Ni1 Pd1 Si1 (#129) | vdW-DF2 | cell volume per atom 14.0 Å³ per atom
Co1 Sb1 Zr2 (#11) | LDA (remark: doubtful: it includes the strain energy of another functional's geometry) | ΔHf -0.61 eV per atom
Cr3Al2B2 (Cmmm) | optPBE-vdW (remark: not the ground state) | net spin moment 0.41 μB/atom
Al6 As1 Ga2 N4 Sb3 (#8), +4.5% [010] uniaxial strain, lateral dimensions fixed | PET-OMAD-S (machine-learned potential) | ΔE vs. the undeformed cell 14.88 meV/atom | uniaxial stress (tension positive) 5.353 GPa
Bi7 S12 Sb1 (#6) | PET-OMAD-S+D3(BJ) (machine-learned potential) | ΔHf -0.53 eV per atom
C18H16N4O2 (#2), external pressure of 6 GPa | rVV10 (remark: doubtful) | orientationally averaged effective hole mass (harmonic average) 4.739 m_e
HfSb (Cmcm) | BEEF-vdW (remark: doubtful: it includes the strain energy of another functional's geometry) | ΔHf -0.48 eV per atom
Re2 S4 Se2 Ti1 (#156) | rev-vdW-DF2 | density of electronic states g(E) within roughly 0.2 eV on either side of the Fermi level 0.641 states/eV per atom